First-principles data

r2SCAN+rVV10 run on free-standing GeO₂(110) thin film (rutile, P42/mnm, 8 cation layers), bare (remark: this method missed its lab check) finished: percent change in the distance between cation planes 1 and 2 with respect to the bulk (counting inward from each surface and averaging the two) = 0.8 %, percent change in the distance between cation planes 2 and 3 with respect to the bulk (counting inward from each surface and averaging the two) = 0.3 %, percent change in the distance between cation planes 3 and 4 with respect to the bulk (counting inward from each surface and averaging the two) = -0.1 %, percent change in the distance between cation planes 4 and 5 with respect to the bulk (counting inward from each surface and averaging the two) = 0.1 %
r2SCAN+rVV10 run on free-standing fluorite (Fm-3m) CeO₂(110) slab with 8 cation layers, with 2 HCl taken up on each face per 42 Å² cell (remark: not checked against measurements; sensitive to the arrangement of H) finished: percentage change from bulk in the separation of cation layers 1 and 2 (labelled from the surface whose vacuum level is higher) = -3.5 %, percentage change from bulk in the separation of cation layers 2 and 3 (labelled from the surface whose vacuum level is higher) = 1.1 %, percentage change from bulk in the separation of cation layers 3 and 4 (labelled from the surface whose vacuum level is higher) = -0.2 %, percentage change from bulk in the separation of cation layers 4 and 5 (labelled from the surface whose vacuum level is higher) = 0.2 %, percentage change from bulk in the separation of cation layers 5 and 6 (labelled from the surface whose vacuum level is higher) = -0.2 %, percentage change from bulk in the separation of cation layers 6 and 7 (labelled from the surface whose vacuum level is higher) = 1.1 %